| formula | case | method | remark | result |
|---|---|---|---|---|
| amorphous In3GaZn2O8 capped with amorphous Al2O3 | O atom (bonded to 3 Al at 1.79 to 1.86 Å; 2.5 Å from the defect's centre; 4.6 Å into the amorphous Al2O3 from the interface) at an O vacancy (charge 0; 3.3 Å into the amorphous Al2O3 from the interface) in a stack | r2SCAN ΔSCF on HSE06 geometries | atoms' shifts narrowly missed their lab check; one small model of the interface | O 1s XPS peak shift toward higher binding energy from the average position inside the amorphous Al2O3 before the defect is introduced -0.48 eV |
| aqueous cleavage of the Ge-Si bond of GeH2-Si on an edge of a ten-atom cage cut from silicon and capped with H, as on a (100) face, with Si elsewhere (a cluster model of SiGe) by OH⁻ | 3 additional explicit water molecules, 1 M etchant, direct pathway without adduct formation | PBE0-D3(BJ)/SMD//B3LYP-D4 | this method missed its lab check; no saddle was found, so a constrained structure stands in for it | free energy of TS1 with respect to the isolated reactants at 25 °C (Ge–O bond forming, Ge–Si bond breaking, hydrogen transfer) 106.9 kJ/mol |